Simulation summary

compound & system & method & remark & result \\
\hline
H$_3$O⁺-mediated hydrolysis of the Si–O bond of Si(OH)$_3$-OH in water & 2 further explicit waters, etchant at 1 mol/L, associative path & r2SCAN-D4/SMD//B3LYP-D4 & this method missed its lab check; the change with temperature is unreliable; probably too high, as the hydronium must stay beside the bond & log10 of the reaction rate per bond in 1/s from the Eyring equation at 80 °C with 1 M etchant 3.4; log10 of the reaction rate per bond in 1/s from the Eyring equation at 160 °C with 1 M etchant 3.7 \\
aqueous InCl$_2$(H$_2$O)-NHIn(OH)$_2$(H$_2$O) + F⁻ reaction (In–N cleavage, InN cluster model) & 3 further explicit waters, etchant at 1 mol/L, a path on which the metal first binds the new group & PBE0-D3(BJ)/SMD//B3LYP-D4 & this method missed its lab check; the change with temperature is unreliable; the metal has fewer neighbors than in many solids, so may react far more easily than its film; the metal may hold too few waters; ωB97M-V's barriers on metals are below measured ones; forms with a further bridge, which can be much lower, were left out & log10 of the reaction rate per bond in 1/s from the Eyring equation at 80 °C with 1 M etchant 2.6 \\
aqueous cleavage of the Ge-Si bond of GeH-Si at a corner of a ten-atom cage cut from silicon and capped with H, as on a (111) face, with Si elsewhere (a cluster model of SiGe) by OH⁻ & 3 further explicit waters, etchant at 1 mol/L, direct path with no adduct & LC-ωPBE-D3(BJ)/SMD//B3LYP-D4 & this method missed its lab check; ωB97M-V's barriers for Ge and SiGe are far above those from measured etch rates & log10 of the reaction rate per bond in 1/s from the Eyring equation at 25 °C with 1 M etchant -12.5 \\
cleavage of the Ga–N bond by H$_3$PO$_4$ in water for the Ga(NH$_2$)$_2$(NH$_3$)-NHGa(NH$_2$)$_2$(NH$_3$) cluster model of GaN & 3 further explicit waters, etchant at 1 mol/L, a path on which the metal first binds the new group & PBE0-D3(BJ)/SMD//B3LYP-D4 & this method missed its lab check; the change with temperature is unreliable; the metal has fewer neighbors than in many solids, so may react far more easily than its film; the metal may hold too few waters; ωB97M-V's barriers on metals are below measured ones; forms with a further bridge, which can be much lower, were left out & log10 of the reaction rate per bond in 1/s from the Eyring equation at 80 °C with 1 M etchant 7.0; log10 of the reaction rate per bond in 1/s from the Eyring equation at 160 °C with 1 M etchant 8.2 \\
NH$_3$-promoted aqueous hydrolysis of Si(OH)$_3$-H at the Si-H bond & 3 further explicit waters, etchant at 1 mol/L, associative path & PBE0-D3(BJ)/SMD//B3LYP-D4 & this method missed its lab check; the change with temperature is unreliable & log10 of the reaction rate per bond in 1/s from the Eyring equation at 80 °C with 1 M etchant 0.9 \\
the aqueous cleavage of the Si-Cl bond of Si(SiH3)3-Cl (a cluster model of silicon after a halogen's etch) by HF & 2 further explicit waters, etchant at 1 mol/L, associative path & r2SCAN-D4/SMD//B3LYP-D4 & this method missed its lab check; the change with temperature is unreliable & log10 of the reaction rate per bond in 1/s from the Eyring equation at 80 °C with 1 M etchant 2.6 \\
reaction of Ge(OH)–OGeOH (model compound for GeO) with HF and the H$_3$O⁺ ion that cleaves the Ge–O linkage in water & 3 further explicit waters, etchant at 1 mol/L, its parts already together, associative path & PBE0-D3(BJ)/SMD//B3LYP-D4 & this method missed its lab check; the change with temperature is unreliable & lg(k/s⁻¹) per bond from Eyring theory at 80 °C and c(preassociated etchant) = 1 mol/L 8.4 \\
Si–C bond scission by water in the low-k SiOCH cluster model Si(OH)$_3$–CH$_3$ under aqueous conditions & 1 further explicit water, in pure water, direct path with no adduct & PBE0-D3(BJ)/SMD//B3LYP-D4 & this method missed its lab check; the change with temperature is unreliable & log10 of the pseudo-first-order Eyring rate constant per bond in s⁻¹ at 80 °C in pure water -17.8; log10 of the pseudo-first-order Eyring rate constant per bond in s⁻¹ at 160 °C in pure water -13.4 \\
aqueous H$_2$O$_2$/NH$_3$ oxidation of the corner SiH-Si bond on an H-terminated Si10 cage representing Si(111) & 3 further explicit waters, etchant at 1 mol/L, its parts already together, multistep oxidation & LC-ωPBE-D3(BJ)/SMD//B3LYP-D4 & this method missed its lab check; the change with temperature is unreliable & lg(k/s⁻¹) per bond from Eyring theory at 80 °C and c(preassociated etchant) = 1 mol/L -2.9 \\
the aqueous oxidation of the Ge-Ge bond of GeH2(OH)-GeH3 (a cluster model of germanium) by H2SO5 & 3 further explicit waters, etchant at 1 mol/L, its parts already together, multistep oxidation & PBE0-D3(BJ)/SMD//B3LYP-D4 & this method missed its lab check; the change with temperature is unreliable; B3LYP-D4 and ωB97M-V disagree, so the saddle may be misplaced; ωB97M-V's barriers for Ge and SiGe are far above those from measured etch rates & lg(k/s⁻¹) per bond from Eyring theory at 80 °C and c(preassociated etchant) = 1 mol/L -2.4; lg(k/s⁻¹) per bond from Eyring theory at 130 °C and c(preassociated etchant) = 1 mol/L -1.6 \\
H$_3$PO$_4$-promoted aqueous-phase hydrolysis of the Si-O linkage in the Si(OSiH$_3$)$_2$Cl-OSiH$_3$ cluster representing SiO$_2$ & 3 further explicit waters, etchant at 1 mol/L, associative path & ωB97M-V/C-PCM//B3LYP-D4 & this method missed its lab check; the change with temperature is unreliable; a structure keeps a stray imaginary mode & log10 of the reaction rate per bond in 1/s from the Eyring equation at 80 °C with 1 M etchant 0.9; log10 of the reaction rate per bond in 1/s from the Eyring equation at 160 °C with 1 M etchant 1.0 \\
attack of OH⁻, accompanied by N(CH$_3$)$_4$⁺, that cleaves the Si–Ge bond of Si(GeH$_3$)$_3$-GeH$_3$ (a molecular model of SiGe) in water & 3 further explicit waters, etchant at 1 mol/L, its parts already together, associative path & ωB97M-V/C-PCM//B3LYP-D4 & this method missed its lab check; the change with temperature is unreliable; ωB97M-V's barriers for Ge and SiGe are far above those from measured etch rates & lg(k/s⁻¹) per bond from Eyring theory at 80 °C and c(preassociated etchant) = 1 mol/L 4.8 \\